Computed values

* product complex for the gas-phase ligand-exchange reaction SnCl4 + Ga(CH3)3 → Sn(CH3)Cl3 + Ga(CH3)2Cl, singlet: ωB97X-D3(BJ) d(Sn–Cl) for the bond broken by the reaction 2.86 angstrom, tin-chlorine bond order from Mayer analysis for the bond that the reaction breaks 0.33, d(Ga–C) for the bond broken by the reaction 4.36 angstrom, gallium-carbon bond order from Mayer analysis for the bond that the reaction breaks 0.00, Sn–C separation for the bond created by the reaction 2.10 angstrom, Mayer bond index of the Sn-C bond that the reaction creates 1.09
* pre-reaction complex of the gas-phase ligand exchange SnCl2 + In(CH3)3 → Sn(CH3)Cl + In(CH3)2Cl, singlet: ωB97X-D3(BJ) d(Sn–Cl) for the bond broken by the reaction 2.35 angstrom, tin-chlorine bond order from Mayer analysis for the bond that the reaction breaks 0.97, d(In–C) for the bond broken by the reaction 2.23 angstrom, indium-carbon bond order from Mayer analysis for the bond that the reaction breaks 0.80, Sn–C separation for the bond created by the reaction 2.83 angstrom, Mayer bond index of the Sn-C bond that the reaction creates 0.30